Computed values

- CaHfAg$_2$Sb$_4$ (No. 99), neutral interstitial calcium, 32-atom cell: r2SCAN+D3(BJ)-ATM density of states within about 0.4 eV of the Fermi level 0.265 states/eV per atom
- Ca$_4$La$_2$As$_3$O$_2$ (No. 139), neutral hydrogen interstitial, 44-atom cell, from the pure elements: MACE-MPA-0 (machine-learned potential) defect formation energy -0.53 eV